Relaxed structures from a DFT study of these cases:
- an O vacancy with added 2 H near the interface of SiO2 on 4H-SiC(11-20)
- an O vacancy near the interface of SiO2 on 4H-SiC(11-20)

They can include metastable forms and reference structures, such as a clean host or a free molecule. Learned potentials proposed many of the starting structures, and made any amorphous part.

A periodic cell (C80H6O56Si106, charge -1, net moment 1 μB), relaxed in r2SCAN:
248
Lattice="10.6618 0 0 0 10.0772 0 0.455 0.5969 26.1351" pbc="T T T"
C 8.102 2.13 0.517
Si 2.808 0.171 0.611
C 2.819 2.096 0.583
C 4.549 7.096 0.643
C 6.425 9.532 0.631
Si 8.123 0.227 0.717
Si 4.573 5.207 0.714
C 10.049 7.242 0.731
Si 6.343 7.639 0.662
C 1.088 9.533 0.75
Si 1.018 2.652 0.765
Si 6.329 2.742 0.765
C 0.932 4.549 0.768
C 6.337 4.615 0.809
Si 9.92 5.372 0.777
Si 1.173 7.688 0.884
Si 9.02 2.746 2.132
Si 0.13 0.188 2.221
Si 5.45 0.166 2.164
C 5.46 2.054 2.248
Si 3.696 2.685 2.181
C 3.684 4.569 2.228
C 7.271 7.121 2.214
Si 3.719 7.73 2.24
Si 9.047 7.787 2.228
C 3.676 9.633 2.183
C 9.02 9.674 2.223
C 0.117 2.071 2.252
C 9.028 4.637 2.256
Si 1.911 5.179 2.28
Si 7.25 5.239 2.302
C 1.983 7.049 2.361
Si 2.802 0.182 3.742
C 2.793 2.074 3.73
C 8.133 2.103 3.708
C 6.359 9.63 3.718
Si 8.129 0.21 3.755
Si 1.012 2.695 3.788
Si 6.35 2.697 3.775
C 1.017 4.577 3.804
C 6.349 4.587 3.799
Si 4.578 5.214 3.773
Si 9.911 5.227 3.798
C 4.612 7.115 3.761
C 9.917 7.129 3.772
Si 1.037 7.734 3.818
Si 6.38 7.747 3.76
C 1.03 9.624 3.754
Si 0.135 0.182 5.304
Si 5.465 0.18 5.281
C 0.128 2.072 5.312
C 5.463 2.073 5.299
Si 3.684 2.697 5.288
Si 9.017 2.707 5.286
C 3.687 4.587 5.299
C 9.018 4.594 5.316
Si 1.913 5.216 5.33
Si 7.242 5.221 5.326
C 1.923 7.112 5.335
C 7.254 7.118 5.298
Si 3.701 7.738 5.302
Si 9.025 7.747 5.311
C 3.69 9.627 5.28
C 9.015 9.638 5.289
Si 2.8 0.18 6.833
Si 8.129 0.185 6.836
C 2.795 2.074 6.823
C 8.126 2.079 6.823
Si 6.348 2.7 6.842
C 6.353 4.588 6.846
Si 4.577 5.218 6.842
C 4.585 7.114 6.828
C 9.915 7.118 6.841
Si 6.36 7.739 6.838
C 1.022 9.628 6.837
C 6.353 9.627 6.819
Si 1.018 2.699 6.857
C 1.022 4.587 6.852
Si 9.91 5.221 6.853
Si 1.03 7.739 6.864
C 5.459 2.073 8.365
C 10.79 2.076 8.39
Si 3.68 2.699 8.376
Si 9.016 2.701 8.379
C 3.687 4.586 8.361
C 9.019 4.589 8.374
Si 1.913 5.217 8.393
Si 7.244 5.219 8.385
C 1.918 7.114 8.386
C 7.25 7.114 8.367
Si 3.695 7.737 8.373
Si 9.024 7.739 8.383
C 3.685 9.626 8.366
C 9.016 9.628 8.367
Si 5.461 10.256 8.371
Si 10.793 10.26 8.386
C 2.787 2.071 9.904
C 8.126 2.073 9.912
Si 1.016 2.703 9.946
Si 6.346 2.699 9.909
C 1.022 4.589 9.919
C 6.354 4.587 9.904
Si 4.577 5.212 9.91
Si 9.91 5.216 9.917
C 4.588 7.11 9.887
C 9.919 7.113 9.91
Si 1.031 7.739 9.93
Si 6.362 7.734 9.911
C 1.014 9.631 9.918
C 6.349 9.623 9.902
Si 2.792 10.258 9.919
Si 8.125 10.256 9.913
C 5.447 2.067 11.419
C 3.697 4.58 11.416
C 9.009 4.584 11.433
C 1.925 7.116 11.45
C 7.274 7.109 11.433
Si 3.701 7.728 11.432
C 3.676 9.62 11.449
C 9.011 9.629 11.441
Si 5.442 10.255 11.444
C 10.79 2.091 11.504
Si 3.673 2.703 11.452
Si 9.012 2.699 11.464
Si 1.927 5.216 11.466
Si 7.235 5.21 11.458
Si 9.043 7.739 11.457
Si 10.789 10.273 11.47
Si 9.928 5.225 12.949
C 4.643 7.059 12.889
C 8.086 2.048 12.995
C 2.801 2.067 12.984
Si 6.318 2.691 12.953
C 1.034 4.638 13.001
C 6.347 4.565 12.98
Si 4.551 5.174 13.027
C 9.939 7.115 12.996
Si 6.37 7.73 12.953
Si 1.068 7.76 13.007
C 1.007 9.637 12.996
C 6.309 9.626 12.976
Si 8.082 10.227 12.977
Si 2.785 10.27 13.009
Si 1.064 2.747 13.062
Si 8.996 2.721 14.45
Si 3.857 7.668 14.411
C 5.417 2.088 14.507
Si 3.644 2.807 14.534
C 3.628 4.614 14.463
C 9.04 4.592 14.47
Si 7.238 5.227 14.515
Si 2.002 5.35 14.536
C 7.23 7.131 14.518
C 2.056 7.248 14.52
Si 8.998 7.683 14.523
C 3.737 9.531 14.485
C 8.985 9.546 14.454
Si 10.697 10.224 14.492
C 10.756 2.041 14.561
Si 5.461 10.246 14.568
H 8.5 9.933 15.357
O 6.168 2.861 15.467
H 2.997 2.231 15.736
O 0.969 5.08 15.777
O 4.751 7.302 15.769
O 3.052 9.514 15.804
O 6.225 9.491 15.835
Si 10.033 5.309 15.885
O 9.684 6.916 15.852
Si 1.776 8.438 15.939
O 0.549 9.496 15.861
O 8.594 2.26 16.001
O 0.45 2.419 15.963
Si 6.283 7.835 15.965
Si 9.826 2.788 16.933
Si 6.068 3.233 17.042
O 9.693 4.404 17.212
H 7.259 4.022 17.346
O 4.754 4.171 17.432
O 6.946 7.446 17.415
O 1.63 7.664 17.352
H 5.963 1.98 17.823
O 9.795 2.067 18.354
Si 1.637 7.918 18.935
Si 7.159 8.079 18.899
Si 4.522 4.344 19.011
O 8.553 8.912 18.961
O 5.825 8.965 19.128
O 3.18 8.239 19.27
O 0.545 9.06 19.303
O 3.57 5.528 19.522
O 3.927 0.509 19.637
O 3.899 3.01 19.605
O 5.999 4.526 19.64
Si 9.299 2.176 19.88
O 1.283 6.626 19.867
Si 4.402 9.084 19.861
O 7.753 2.597 20.035
Si 9.761 9.285 19.989
O 7.272 7.058 20.148
O 1.692 1.89 20.315
Si 3.3 1.763 20.364
O 9.54 0.719 20.496
Si 2.423 5.774 20.647
O 10.169 3.244 20.72
Si 6.864 3.737 20.744
O 1.793 4.408 21.234
Si 0.996 3 21.27
O 9.724 8.452 21.37
O 4.587 8.68 21.417
O 7.769 4.858 21.454
Si 7.213 6.362 21.606
O 5.867 3.14 21.837
O 3.679 1.728 21.932
O 3.07 6.571 21.911
O 5.686 6.394 22.157
Si 4.412 7.373 22.351
Si 4.997 2.15 22.74
O 8.142 7.029 22.749
O 1.013 2.379 22.773
Si 9.015 8.382 22.81
O 5.879 0.853 23.046
O 8.016 9.598 23.141
Si 7.204 0.657 23.947
O 8.06 2.042 23.928
O 4.362 7.873 23.886
O 10.164 8.309 23.954
O 4.552 2.893 24.089
O 10.03 3.798 24.054
Si 0.857 3.178 24.16
O 2.234 4.053 24.332
O 7.586 4.578 24.437
Si 8.634 3.317 24.746
Si 3.637 3.685 25.134
Si 3.955 8.357 25.363
Si 10.308 8.999 25.402
O 6.483 10.48 25.404
O 4.321 5.115 25.526
Si 7.767 5.814 25.501
O 7.447 7.438 25.46
O 0.969 9.979 25.523
O 3.869 9.998 25.465
O 9.147 10.129 25.522
O 0.766 2.477 25.621
H 6.022 2.901 25.735
O 9.377 5.676 25.672
O 2.465 7.757 25.697
H 1.914 5.543 26.034

A periodic cell (C80H6O56Si106), relaxed in r2SCAN:
248
Lattice="10.6618 0 0 0 10.0772 0 0.455 0.5969 26.1351" pbc="T T T"
C 8.102 2.127 0.518
Si 2.803 0.175 0.627
C 2.826 2.096 0.58
C 6.415 9.534 0.607
Si 8.117 0.224 0.707
Si 4.573 5.208 0.727
C 4.556 7.095 0.664
C 10.053 7.231 0.727
Si 6.347 7.638 0.663
Si 1.019 2.642 0.758
Si 6.329 2.736 0.767
C 0.932 4.538 0.777
C 6.336 4.608 0.814
Si 9.922 5.36 0.782
C 1.088 9.523 0.755
Si 1.181 7.677 0.878
Si 9.021 2.733 2.133
Si 0.125 0.174 2.222
Si 5.448 0.155 2.161
Si 3.698 2.675 2.186
C 3.686 4.558 2.243
C 7.273 7.113 2.219
Si 9.05 7.775 2.228
C 3.675 9.623 2.198
C 9.012 9.662 2.223
C 5.462 2.042 2.253
C 0.121 2.058 2.253
C 9.028 4.624 2.266
Si 1.912 5.165 2.289
Si 7.25 5.228 2.307
Si 3.72 7.719 2.253
C 1.983 7.036 2.365
C 2.795 2.057 3.74
C 8.136 2.084 3.717
C 6.359 9.612 3.721
Si 2.802 0.165 3.751
Si 8.13 0.191 3.757
Si 1.014 2.676 3.792
Si 6.353 2.678 3.78
C 1.018 4.558 3.818
C 6.351 4.569 3.812
Si 4.579 5.196 3.787
Si 9.911 5.209 3.807
C 4.613 7.096 3.777
C 9.917 7.111 3.779
Si 1.038 7.715 3.822
Si 6.382 7.729 3.765
C 1.028 9.605 3.762
Si 0.136 0.156 5.31
Si 5.467 0.155 5.283
C 0.132 2.047 5.325
C 5.466 2.048 5.309
Si 3.687 2.672 5.297
Si 9.02 2.681 5.292
C 3.689 4.562 5.322
C 9.021 4.569 5.332
Si 1.914 5.191 5.343
Si 7.244 5.196 5.337
C 1.923 7.087 5.348
C 7.255 7.092 5.309
Si 3.701 7.713 5.313
Si 9.027 7.722 5.317
C 3.69 9.602 5.294
C 9.016 9.613 5.297
C 2.799 2.043 6.841
C 8.131 2.047 6.836
Si 6.352 2.667 6.849
C 4.586 7.081 6.846
Si 6.362 7.707 6.846
C 6.355 9.595 6.827
Si 2.802 10.226 6.842
Si 8.132 10.23 6.84
Si 1.022 2.667 6.868
C 1.025 4.555 6.877
C 6.355 4.556 6.867
Si 4.58 5.185 6.863
Si 9.912 5.189 6.868
C 9.916 7.086 6.855
Si 1.031 7.707 6.874
C 1.024 9.596 6.851
C 5.465 2.034 8.379
C 10.796 2.039 8.411
Si 3.686 2.657 8.389
Si 9.02 2.662 8.388
C 3.691 4.546 8.402
C 9.023 4.55 8.4
Si 1.915 5.18 8.416
Si 7.246 5.18 8.402
C 1.92 7.076 8.406
C 7.252 7.074 8.382
Si 3.696 7.698 8.384
Si 9.027 7.701 8.393
C 3.688 9.587 8.382
C 9.019 9.59 8.379
Si 5.466 10.216 8.373
Si 10.796 10.222 8.395
C 2.792 2.026 9.928
C 8.133 2.029 9.926
Si 6.351 2.65 9.918
C 6.359 4.539 9.938
Si 4.581 5.168 9.944
Si 9.914 5.172 9.938
C 4.589 7.064 9.91
C 9.922 7.067 9.929
Si 1.031 7.696 9.943
Si 6.368 7.686 9.921
C 1.017 9.587 9.935
C 6.353 9.575 9.908
Si 2.794 10.211 9.927
Si 8.13 10.21 9.919
Si 1.021 2.657 9.963
C 1.027 4.545 9.958
C 5.451 2.016 11.432
C 7.283 7.046 11.449
Si 3.698 7.678 11.439
Si 5.45 10.2 11.439
C 10.803 2.042 11.533
Si 3.677 2.638 11.469
Si 9.023 2.644 11.472
C 3.682 4.521 11.483
C 9.034 4.531 11.475
Si 1.915 5.171 11.504
Si 7.253 5.155 11.482
C 1.922 7.067 11.479
Si 9.05 7.688 11.47
C 3.676 9.571 11.468
C 9.018 9.576 11.453
Si 10.792 10.22 11.481
C 4.64 6.988 12.903
C 2.799 2.024 13.021
C 8.093 1.988 12.988
Si 6.335 2.615 12.97
C 6.352 4.505 13.015
Si 4.584 5.113 13.024
Si 9.913 5.18 13.012
C 9.941 7.064 13.026
Si 1.065 7.704 13.034
Si 6.383 7.659 12.959
C 6.325 9.535 12.954
C 1.002 9.584 13.02
Si 2.772 10.211 13.017
Si 8.089 10.165 12.982
Si 1.05 2.686 13.103
C 1.068 4.583 13.09
C 5.456 1.913 14.432
Si 3.846 7.637 14.394
Si 8.958 2.676 14.454
C 8.97 4.553 14.53
C 7.227 7.081 14.547
C 3.723 9.471 14.48
C 8.977 9.491 14.477
Si 5.457 10.157 14.495
Si 10.686 10.171 14.515
C 10.71 1.992 14.592
Si 3.714 2.601 14.556
Si 7.122 5.188 14.62
Si 1.984 5.29 14.643
C 2.066 7.171 14.564
Si 8.996 7.629 14.551
C 3.754 4.51 14.674
H 6.016 2.218 15.318
H 8.486 9.889 15.373
O 4.775 7.225 15.726
H 3.034 2.078 15.764
O 3.085 9.442 15.822
O 6.19 9.466 15.81
O 0.934 5.016 15.858
Si 9.983 5.256 15.945
O 9.678 6.869 15.884
O 0.571 9.449 15.872
O 8.45 2.259 15.984
O 0.34 2.381 15.998
Si 6.295 7.835 15.971
Si 1.791 8.389 15.983
Si 5.094 4.667 16.101
O 5.574 3.228 16.789
Si 9.689 2.742 16.951
O 9.576 4.359 17.25
H 4.944 2.706 17.302
O 6.929 7.491 17.431
O 1.641 7.633 17.395
O 4.426 5.302 17.484
O 9.742 2.004 18.354
Si 7.13 8.189 18.901
O 8.541 8.994 18.949
Si 4.538 4.642 18.963
Si 1.656 7.956 18.977
O 3.904 3.147 19.091
O 5.807 9.097 19.085
O 3.184 8.37 19.255
O 0.526 9.069 19.309
O 6.072 4.535 19.433
O 3.958 0.661 19.594
Si 9.31 2.188 19.898
O 1.357 6.667 19.919
Si 4.399 9.223 19.858
O 7.77 2.631 20.006
O 3.725 5.57 19.979
Si 9.747 9.315 20.004
Si 3.366 2.028 20.134
O 1.756 2.138 20.184
O 7.195 7.196 20.159
O 9.573 0.746 20.542
Si 6.912 3.84 20.625
O 10.181 3.276 20.706
Si 2.416 5.878 20.864
Si 1.012 3.081 21.277
O 7.799 4.993 21.305
O 1.718 4.531 21.401
O 9.672 8.459 21.365
O 4.58 8.78 21.405
Si 7.17 6.447 21.59
O 3.767 2.128 21.695
O 5.974 3.328 21.809
O 5.635 6.456 22.125
O 2.977 6.768 22.1
Si 4.409 7.49 22.38
Si 5.043 2.339 22.648
O 1.042 2.367 22.742
O 8.084 7.071 22.764
Si 8.967 8.417 22.815
O 5.844 0.983 22.973
O 7.956 9.633 23.121
Si 7.141 0.704 23.91
O 8.043 2.055 23.927
O 4.469 7.981 23.913
O 10.131 8.333 23.942
O 4.559 2.98 24.033
O 10.036 3.772 24.035
Si 0.864 3.155 24.146
O 2.225 4.05 24.339
O 7.591 4.584 24.429
Si 8.637 3.32 24.742
Si 3.638 3.702 25.126
Si 3.979 8.38 25.387
Si 10.306 8.998 25.399
O 6.46 10.485 25.376
O 4.306 5.131 25.542
Si 7.769 5.808 25.506
O 7.456 7.432 25.47
O 0.978 9.965 25.525
O 3.876 10.017 25.49
O 9.156 10.133 25.523
O 0.77 2.462 25.614
H 6.013 2.897 25.738
O 9.38 5.654 25.679
O 2.491 7.759 25.694
H 1.914 5.538 26.045

A periodic cell (C80H6O56Si106), relaxed in r2SCAN:
248
Lattice="10.6618 0 0 0 10.0772 0 0.455 0.5969 26.1351" pbc="T T T"
C 8.102 2.125 0.519
Si 2.804 0.176 0.627
C 2.832 2.095 0.578
C 6.417 9.534 0.61
Si 8.12 0.224 0.705
Si 4.572 5.207 0.722
C 4.557 7.095 0.663
C 10.055 7.231 0.728
Si 6.347 7.638 0.659
Si 1.026 2.645 0.765
Si 6.33 2.737 0.767
C 0.936 4.541 0.774
C 6.336 4.609 0.812
Si 9.923 5.362 0.777
C 1.087 9.524 0.751
Si 1.179 7.68 0.879
Si 9.027 2.735 2.13
Si 0.129 0.178 2.22
Si 5.453 0.157 2.161
Si 3.704 2.678 2.184
C 3.691 4.561 2.242
C 7.277 7.116 2.216
Si 9.054 7.778 2.225
C 3.679 9.626 2.198
C 9.018 9.665 2.223
C 5.468 2.045 2.256
C 0.128 2.062 2.259
C 9.033 4.626 2.263
Si 1.917 5.169 2.285
Si 7.254 5.231 2.302
Si 3.724 7.721 2.251
C 1.987 7.04 2.365
C 2.804 2.062 3.741
C 8.144 2.089 3.717
C 6.366 9.617 3.722
Si 2.809 0.169 3.751
Si 8.137 0.195 3.755
Si 1.022 2.681 3.793
Si 6.361 2.683 3.779
C 1.026 4.563 3.816
C 6.359 4.574 3.81
Si 4.587 5.201 3.783
Si 9.919 5.213 3.8
C 4.62 7.101 3.775
C 9.924 7.116 3.776
Si 1.045 7.72 3.819
Si 6.389 7.733 3.762
C 1.036 9.61 3.76
Si 0.146 0.163 5.307
Si 5.477 0.162 5.283
C 0.143 2.054 5.326
C 5.477 2.054 5.312
Si 3.698 2.678 5.296
Si 9.031 2.688 5.289
C 3.7 4.568 5.322
C 9.031 4.575 5.327
Si 1.925 5.198 5.337
Si 7.255 5.203 5.332
C 1.934 7.094 5.344
C 7.266 7.099 5.306
Si 3.712 7.719 5.31
Si 9.037 7.729 5.312
C 3.701 9.608 5.295
C 9.027 9.62 5.296
Si 2.815 0.157 6.842
Si 8.145 0.161 6.838
C 2.814 2.051 6.843
C 8.144 2.055 6.835
Si 6.366 2.674 6.85
C 4.6 7.089 6.844
C 9.93 7.095 6.849
Si 6.375 7.716 6.842
C 1.037 9.605 6.849
C 6.368 9.603 6.828
Si 1.036 2.675 6.865
C 1.039 4.564 6.872
C 6.369 4.564 6.865
Si 4.594 5.194 6.86
Si 9.926 5.198 6.858
Si 1.044 7.716 6.868
C 0.151 2.05 8.41
C 5.481 2.044 8.386
Si 3.703 2.667 8.389
Si 9.036 2.672 8.383
C 3.708 4.556 8.403
C 9.04 4.56 8.39
Si 1.933 5.19 8.406
Si 7.264 5.19 8.395
C 1.937 7.087 8.4
C 7.268 7.084 8.379
Si 3.713 7.708 8.381
Si 9.043 7.712 8.385
C 3.704 9.597 8.384
C 9.035 9.6 8.377
Si 0.15 10.233 8.392
Si 5.481 10.226 8.375
C 2.814 2.038 9.931
C 8.151 2.041 9.922
Si 6.37 2.66 9.925
C 6.378 4.549 9.933
C 1.051 4.557 9.947
Si 4.604 5.179 9.943
Si 9.935 5.186 9.921
C 4.609 7.075 9.908
C 9.942 7.08 9.919
Si 1.051 7.709 9.934
Si 6.386 7.7 9.916
C 1.036 9.6 9.933
C 6.371 9.589 9.913
Si 2.814 10.222 9.93
Si 8.148 10.223 9.916
Si 1.042 2.669 9.958
C 7.301 7.062 11.445
Si 3.722 7.69 11.437
C 5.477 2.03 11.452
C 10.822 2.056 11.528
Si 3.704 2.648 11.472
Si 9.042 2.659 11.463
C 3.718 4.534 11.495
C 9.051 4.547 11.453
Si 1.951 5.186 11.482
Si 7.271 5.168 11.467
C 1.947 7.081 11.468
Si 9.07 7.705 11.458
C 3.7 9.581 11.475
C 9.036 9.592 11.451
Si 5.472 10.214 11.45
Si 10.812 10.235 11.477
C 4.664 7.002 12.908
C 2.825 2.03 13.015
C 8.118 2.006 12.983
Si 6.357 2.622 13.004
C 6.384 4.516 13.024
C 1.092 4.594 13.042
Si 4.618 5.135 13.042
Si 9.968 5.199 12.96
C 9.97 7.084 13.007
Si 1.088 7.729 13.016
Si 6.407 7.683 12.957
C 1.026 9.603 13.014
C 6.344 9.559 12.971
Si 2.8 10.217 13.026
Si 8.112 10.184 12.982
Si 1.078 2.694 13.093
Si 9.003 2.691 14.434
Si 3.865 7.634 14.405
C 5.481 1.937 14.49
C 9.081 4.567 14.463
Si 7.318 5.212 14.504
C 7.268 7.089 14.525
C 2.075 7.187 14.549
Si 9.03 7.658 14.534
C 3.751 9.468 14.506
C 9.007 9.515 14.473
Si 5.486 10.167 14.539
Si 10.717 10.19 14.513
C 10.746 2.006 14.59
Si 3.721 2.576 14.573
Si 1.945 5.318 14.578
C 3.674 4.525 14.654
H 5.945 2.316 15.412
H 8.514 9.9 15.374
H 2.983 2.051 15.738
O 4.794 7.14 15.726
H 6.67 4.769 15.764
O 0.96 5.027 15.835
O 6.208 9.409 15.821
Si 10.015 5.278 15.919
O 9.706 6.888 15.863
O 3.117 9.405 15.851
O 0.602 9.469 15.867
O 8.468 2.304 15.957
O 0.357 2.403 15.996
Si 6.312 7.779 15.975
Si 1.796 8.382 15.993
Si 4.442 4.579 16.332
O 5.262 3.383 16.838
Si 9.699 2.77 16.942
O 9.588 4.392 17.217
O 6.899 7.419 17.445
O 1.597 7.607 17.387
O 3.876 5.328 17.65
O 9.742 2.039 18.344
Si 7.087 8.137 18.912
O 8.521 8.901 18.937
Si 4.371 4.542 19.029
Si 1.636 7.883 18.982
O 5.773 9.066 19.079
O 3.755 3.076 19.243
O 3.179 8.258 19.233
O 5.957 4.523 19.337
O 0.509 9.002 19.329
O 3.84 0.567 19.633
Si 9.24 2.166 19.877
O 7.702 2.625 19.919
O 1.344 6.591 19.923
Si 4.358 9.152 19.854
Si 9.715 9.263 19.994
Si 3.251 1.915 20.223
O 3.716 5.464 20.174
O 7.12 7.167 20.187
O 1.64 2.037 20.267
O 9.484 0.703 20.48
Si 6.795 3.808 20.526
O 10.082 3.222 20.757
Si 2.355 5.817 20.941
Si 0.913 3.023 21.326
O 7.672 4.929 21.278
O 9.641 8.437 21.373
O 4.542 8.705 21.399
O 1.607 4.483 21.458
Si 7.101 6.396 21.606
O 5.823 3.243 21.663
O 3.658 1.962 21.791
O 5.583 6.407 22.181
O 2.894 6.745 22.169
Si 4.352 7.442 22.401
Si 4.987 2.285 22.631
O 0.97 2.311 22.791
O 8.06 7.018 22.753
Si 8.934 8.375 22.82
O 5.845 0.971 22.977
O 7.931 9.595 23.14
Si 7.138 0.694 23.911
O 8.049 2.042 23.923
O 4.448 7.979 23.917
O 10.103 8.304 23.948
O 4.58 2.995 24.015
O 10.032 3.786 24.063
Si 0.848 3.139 24.17
O 2.223 4.018 24.337
O 7.585 4.576 24.431
Si 8.629 3.312 24.741
Si 3.646 3.693 25.114
Si 3.974 8.381 25.389
Si 10.303 8.991 25.393
O 6.459 10.494 25.384
O 4.302 5.127 25.54
Si 7.766 5.807 25.5
O 7.449 7.431 25.465
O 0.976 9.959 25.52
O 3.877 10.017 25.492
O 9.157 10.13 25.523
O 0.759 2.457 25.641
H 6.012 2.896 25.741
O 9.375 5.664 25.679
O 2.488 7.757 25.699
H 1.92 5.537 26.041

A periodic cell (C80H6O56Si106), relaxed in r2SCAN:
248
Lattice="10.6618 0 0 0 10.0772 0 0.455 0.5969 26.1351" pbc="T T T"
C 8.1 2.122 0.515
Si 2.803 0.172 0.627
C 2.834 2.092 0.575
C 6.415 9.532 0.611
Si 8.118 0.221 0.704
Si 4.572 5.204 0.719
C 4.556 7.093 0.659
C 10.052 7.228 0.723
Si 6.347 7.636 0.659
C 1.085 9.521 0.749
Si 1.027 2.643 0.765
Si 6.329 2.734 0.766
C 0.937 4.538 0.772
C 6.337 4.606 0.81
Si 9.923 5.359 0.775
Si 1.177 7.676 0.876
Si 9.027 2.733 2.13
Si 0.129 0.176 2.219
Si 5.453 0.155 2.164
Si 3.705 2.675 2.183
C 3.691 4.559 2.239
C 7.276 7.114 2.216
Si 9.053 7.776 2.224
C 3.678 9.624 2.198
C 9.016 9.663 2.221
C 5.468 2.043 2.256
C 0.128 2.06 2.259
C 9.033 4.625 2.26
Si 1.917 5.168 2.283
Si 7.254 5.229 2.302
Si 3.723 7.719 2.251
C 1.986 7.038 2.362
C 2.804 2.06 3.741
C 8.145 2.088 3.716
C 6.366 9.616 3.724
Si 2.809 0.168 3.753
Si 8.137 0.194 3.756
Si 1.022 2.68 3.793
Si 6.362 2.682 3.78
C 1.026 4.562 3.813
C 6.359 4.573 3.809
Si 4.587 5.199 3.782
Si 9.919 5.212 3.799
C 4.62 7.1 3.774
C 9.924 7.115 3.774
Si 1.045 7.719 3.819
Si 6.389 7.732 3.763
C 1.036 9.609 3.76
Si 0.147 0.163 5.309
Si 5.478 0.162 5.288
C 0.144 2.054 5.326
C 5.478 2.055 5.313
Si 3.7 2.677 5.298
Si 9.031 2.687 5.29
C 3.701 4.568 5.32
C 9.032 4.575 5.325
Si 1.926 5.197 5.335
Si 7.256 5.202 5.333
C 1.935 7.094 5.343
C 7.266 7.099 5.307
Si 3.713 7.719 5.311
Si 9.037 7.729 5.312
C 3.702 9.608 5.298
C 9.027 9.619 5.297
Si 2.817 0.157 6.848
Si 8.146 0.162 6.842
C 2.815 2.052 6.846
C 8.146 2.056 6.836
C 4.601 7.09 6.845
C 9.931 7.095 6.848
Si 6.376 7.717 6.845
C 6.369 9.605 6.834
Si 1.037 2.675 6.866
Si 6.367 2.675 6.853
C 1.04 4.564 6.868
C 6.37 4.565 6.865
Si 4.596 5.194 6.859
Si 9.927 5.199 6.856
Si 1.046 7.717 6.867
C 1.039 9.605 6.851
C 5.484 2.046 8.389
C 0.153 2.05 8.411
Si 3.706 2.667 8.395
Si 9.037 2.672 8.386
C 3.71 4.557 8.4
C 9.042 4.561 8.386
Si 1.935 5.191 8.402
Si 7.266 5.192 8.396
C 1.94 7.088 8.398
C 7.27 7.087 8.381
Si 3.715 7.71 8.382
Si 9.045 7.714 8.385
C 3.707 9.599 8.393
C 9.037 9.602 8.381
Si 0.153 10.234 8.395
Si 5.484 10.23 8.386
C 2.817 2.04 9.939
C 8.152 2.043 9.924
Si 6.37 2.661 9.936
C 1.053 4.558 9.94
C 6.381 4.552 9.933
Si 4.609 5.179 9.938
Si 9.936 5.186 9.916
C 4.613 7.077 9.909
C 9.945 7.082 9.918
Si 1.054 7.711 9.932
Si 6.39 7.706 9.92
C 1.041 9.601 9.937
C 6.372 9.593 9.927
Si 2.82 10.226 9.944
Si 8.149 10.227 9.923
Si 1.044 2.669 9.961
C 9.05 4.549 11.444
C 7.303 7.067 11.449
Si 3.728 7.699 11.434
C 5.487 2.041 11.463
C 10.818 2.057 11.527
Si 3.713 2.642 11.486
Si 9.034 2.659 11.469
C 3.725 4.533 11.483
Si 1.961 5.185 11.467
Si 7.269 5.167 11.47
C 1.956 7.083 11.464
Si 9.072 7.711 11.454
C 3.708 9.586 11.496
C 9.04 9.596 11.458
Si 5.481 10.232 11.477
Si 10.816 10.239 11.479
Si 9.984 5.197 12.935
C 4.68 7.003 12.902
C 2.823 2.034 13.036
C 8.116 2.009 12.992
C 6.389 4.515 13.034
C 1.095 4.59 13.012
Si 4.623 5.133 13.023
C 9.978 7.086 12.997
Si 1.089 7.735 13.004
Si 6.417 7.709 12.958
C 1.035 9.606 13.017
C 6.35 9.577 13.007
Si 8.116 10.194 12.995
Si 6.334 2.604 13.08
Si 1.08 2.689 13.087
Si 2.814 10.218 13.06
Si 9.007 2.69 14.437
C 9.124 4.565 14.436
Si 3.846 7.602 14.372
C 5.466 1.959 14.543
Si 7.381 5.217 14.467
Si 1.935 5.303 14.536
C 7.29 7.092 14.508
C 2.069 7.177 14.543
Si 9.049 7.667 14.523
C 9.023 9.52 14.484
Si 10.732 10.197 14.513
C 10.752 2.009 14.589
Si 3.751 2.597 14.59
C 3.66 4.559 14.619
C 3.778 9.426 14.561
Si 5.49 10.226 14.594
H 8.529 9.9 15.387
H 2.989 2.134 15.772
H 6.903 4.849 15.793
O 0.975 5.026 15.815
O 4.834 6.845 15.753
Si 10.033 5.281 15.9
O 9.718 6.893 15.853
O 3.171 9.299 15.925
O 6.139 9.306 15.854
O 0.648 9.488 15.863
O 8.488 2.324 15.973
O 0.38 2.404 15.993
H 5.696 3.118 15.998
Si 6.363 7.707 15.982
Si 1.792 8.356 16.003
Si 4.469 5.04 16.203
O 5.424 3.821 16.671
Si 9.732 2.785 16.939
O 9.613 4.407 17.209
O 1.557 7.577 17.391
O 6.89 7.35 17.471
O 3.844 5.338 17.671
O 9.783 2.06 18.347
Si 7.058 8.131 18.913
O 8.493 8.89 18.919
Si 4.32 4.531 19.027
Si 1.601 7.863 18.985
O 5.733 9.054 19.046
O 3.822 3.004 19.122
O 3.158 8.201 19.235
O 5.907 4.548 19.34
O 0.485 8.996 19.327
O 3.75 0.524 19.624
O 7.694 2.664 19.845
Si 4.322 9.128 19.839
Si 9.226 2.173 19.86
O 1.297 6.583 19.936
Si 9.684 9.258 19.983
Si 3.249 1.925 20.173
O 1.648 2.138 20.238
O 3.613 5.341 20.212
O 7.082 7.198 20.21
O 9.435 0.699 20.453
Si 6.789 3.827 20.499
O 10.046 3.198 20.792
Si 2.286 5.811 20.975
O 7.668 4.95 21.243
Si 0.885 3.038 21.349
O 9.609 8.438 21.366
O 4.534 8.695 21.384
O 1.497 4.526 21.543
Si 7.081 6.4 21.613
O 3.681 2.003 21.731
O 5.868 3.234 21.662
O 5.556 6.39 22.175
O 2.873 6.758 22.161
Si 4.337 7.441 22.398
Si 4.993 2.294 22.613
O 0.98 2.287 22.793
O 8.038 7.019 22.759
Si 8.915 8.376 22.821
O 5.824 0.967 22.975
O 7.913 9.595 23.139
Si 7.12 0.694 23.912
O 8.031 2.041 23.92
O 4.441 7.98 23.911
O 10.092 8.307 23.941
O 4.57 3.003 23.991
O 10.03 3.765 24.053
Si 0.848 3.124 24.171
O 2.218 4.01 24.338
O 7.586 4.575 24.426
Si 8.625 3.306 24.739
Si 3.646 3.688 25.11
Si 3.972 8.379 25.388
Si 10.298 8.989 25.389
O 6.45 10.491 25.386
O 4.302 5.123 25.536
Si 7.768 5.804 25.5
O 7.453 7.428 25.466
O 0.973 9.956 25.516
O 3.873 10.015 25.489
O 9.153 10.129 25.52
O 0.757 2.451 25.644
H 6.008 2.897 25.739
O 9.378 5.656 25.674
O 2.486 7.754 25.696
H 1.92 5.533 26.038
